Computed values

Compound  Symmetry  Method  Remark  Energy of formation [eV per atom]
Zr7TaSi8  Cm  TM  doubtful: it includes the strain energy of another functional's geometry  -1.03
CaMgPt4  F-43m  DFT-PBEsol  -  -0.73